DFT results

crystal & space group & method & computed electronic band gap [eV] \\
\hline
PdV$_2$O$_6$ & #2 & r²SCAN & 0.9 \\
CuMg2GaTe4 & I-42m & HSE & 1.9 \\
ordered Cs$_{0.75}$Na$_{0.25}$O$_2$ & #121 & HSE & 2.5 \\
Mg16InGa7P8N32 & Cm & r2SCANh & 3.8 \\